First-principles data

HSE gives Rb$_2$TeSOF$_4$ (Cm) a computed band-gap energy of 3.48 eV.
r2SCAN+SOC gives Co$_2$AuIn (P4/mmm) a computed band-gap energy of 0.00 eV.